Computed values

clausthalite (lead(II) selenide), (0 0 1) surface plane, 18.3 Å thick film; PW91; ionization potential 4.6 eV
rhombohedral AlB₃P₂As₂ (R3m, #160), Se at the As position (3-fold site), 1 out of 8; DFT-PBEsol (remark: doubtful: it includes the strain energy of another functional's geometry); substitution energy E_sub 1.2 eV
Pt2Pd4GeSi2 (Amm2); DFT-PBE; lowest zone-center optical phonon frequency (negative if imaginary) 44.85 cm-1
rhombohedral MoSeTe (R3m, #160); PET-OMAD-S+D3(BJ) (machine-learned potential); formation energy from the elements -0.5 eV per atom